HSE06 on r2SCAN geometries predicts that an O atom (bonded to 3 Ga; 2.79 Å from the defect) at interstitial H (charge +1; as a hydroxyl; nearest metals Ga at 2.5 Å, Ga at 2.5 Å, Ga at 2.8 Å, Ga at 2.9 Å and Ga at 3.2 Å) in amorphous Ga2O3 (remark: such values missed their lab check; a learned potential made the glass; includes a lasting rearrangement of the glass) has a ¹⁷O quadrupole coupling C_Q (eQV_zz/h) of 5.07 MHz.